{"formula": "first intermediate of Ga–As bond scission in Ga(OH)2(H2O)-AsH2 (GaAs cluster model) by aqueous HF2⁻", "case": "3 further explicit waters, etchant at 1 mol/L, a path on which the metal first binds the new group; at this point: with the bond whole and a new group other than water on the metal", "xc": "B3LYP-D4/C-PCM", "Ga-As distance (bond to the leaving group) [Å]": 2.422, "Ga-F distance (new bond) [Å]": 1.864, "angle between the new bond and the bond to the leaving group [degrees]": 113}
{"formula": "intermediate (INT) along the aqueous-phase pathway for Ga–As bond breaking by the OH⁻ anion in the Ga(OH)2(H2O)-AsH2 cluster model of GaAs", "case": "no further explicit waters, etchant at 1 mol/L, hydrolysis; at this point: with the bond broken and no new group other than water on the metal", "xc": "B3LYP-D4/C-PCM", "Ga-As distance (bond to the leaving group) [Å]": 4.000}
{"formula": "first transition state in the aqueous oxidation of the Ga-As bond of Ga(OH)2(H2O)-AsH2 (a cluster model of GaAs) by HO2⁻", "case": "3 further explicit waters, etchant at 1 mol/L, multistep oxidation; at this point: As-O forms, O-O breaks and 2 H transfers", "xc": "B3LYP-D4/C-PCM", "Ga-As distance (bond to the leaving group) [Å]": 2.457, "magnitude of the imaginary frequency [cm-1]": 542}
{"formula": "second intermediate state on the reaction path for Ga–As bond rupture by H3PO4 in water-solvated Ga(OH)2(H2O)-AsH2 (cluster model for GaAs)", "case": "1 further explicit water, etchant at 1 mol/L, a path on which the metal first binds the new group; at this point: with the bond whole and a new group other than water on the metal", "xc": "B3LYP-D4/C-PCM", "Ga-As distance (bond to the leaving group) [Å]": 2.455}